Calculated properties

SiPd [P6₃/mmc] by optB86b-vdW (remark: doubtful) → average band velocity magnitude at E_F 6.803 10⁵ m/s
elemental sulfur [Pm3̄m] by PBEsol+SOC (remark: doubtful) → average band velocity magnitude at E_F 14.99 10⁵ m/s
AuCu3-type LaBi₃ by AM05 (remark: doubtful) → average band velocity magnitude at E_F 8.149 10⁵ m/s
nickelous chloride [Fm3̄m] by vdW-DF-cx → average band velocity magnitude at E_F 1.708 10⁵ m/s, maximum spin magnetic moment on a single atom 1.371 μ_B, total energy with respect to the R3̄m structure 530.2 meV atom⁻¹; vs expt.: NiCl2 (CdCl2 type, R-3m): ordered moment 2.11 μB (for Ni)
AgCuF₂ [P4/mmm] by PBE+D3(BJ) → average band velocity magnitude at E_F 1.743 10⁵ m/s
δ′-niobium(III) nitride [P6₃/mmc] by DFT-PBE (remark: doubtful) → average band velocity magnitude at E_F 4.531 10⁵ m/s
In [Pm-3m] by DFT-PBEsol (remark: doubtful) → average band velocity magnitude at E_F 13.47 10⁵ m/s
TiS [P-6m2] by AM05 → average band velocity magnitude at E_F 2.228 10⁵ m/s
AuAlO₂ [P4/mmm] by DFT (LDA) → average band velocity magnitude at E_F 2.176 10⁵ m/s
LaVZn₂ [P4/mmm], fixed LaMnZn₂ cell by WC → average band velocity magnitude at E_F 2.371 10⁵ m/s, spin polarisation in the vicinity of the Fermi level 25.90 %, maximum spin magnetic moment on a single atom 1.360 μ_B
InAl [Pm-3m] by SCAN (remark: doubtful) → average band velocity magnitude at E_F 15.48 10⁵ m/s
L12 AgAu₃ by WC → average band velocity magnitude at E_F 10.52 10⁵ m/s
AuSbS₂ [C2/m], at 4 GPa by DFT-PBE (remark: doubtful) → average band velocity magnitude at E_F 8.034 10⁵ m/s
FePd₃ [P4/mmm], fixed FeCo₃ cell by DFT-PBEsol → average band velocity magnitude at E_F 4.128 10⁵ m/s, spin polarisation in the vicinity of the Fermi level 23.12 %, maximum spin magnetic moment on a single atom 2.259 μ_B, free-carrier plasma energy averaged over all directions 8.165 eV, intraband plasma frequency ω_p (E ∥ ab) 8.680 eV, intraband plasma frequency ω_p (E ∥ c) 7.024 eV; vs expt.: unstrained FePd3 (AuCu3 type, Pm-3m): ordered moment 2.73 μB (for Fe, literature value, atomic order possibly incomplete)
WMoN₂ [Pmm2], -2% axial strain in the [100] direction by revTPSS → average band velocity magnitude at E_F 5.428 10⁵ m/s
B2 PdCu by WC → average band velocity magnitude at E_F 3.736 10⁵ m/s, free-carrier plasma energy averaged over all directions 5.966 eV, (ρλ)_avg over directions 8.609 10⁻¹⁶ Ω m²